First-principles data

| crystal | case | theory | remark | Bader charge of the reacting Al atom at the transition state [e] | Bader charge of the reacting O atom at the transition state [e] | Bader charge of the reacting Si atom at the transition state [e] | Bader charge of the reacting Cl atom at the transition state [e] |
|---|---|---|---|---|---|---|---|
| amorphous Al2O3 with 7.2 OH per nm² | reaction SiH3Cl → SiH3* + Cl*, 1.11 nm² cell | r2SCAN+rVV10 | one patch of a glass that a learned potential made; the slab has a lower form | 2.59 | -1.49 | 2.89 | -0.79 |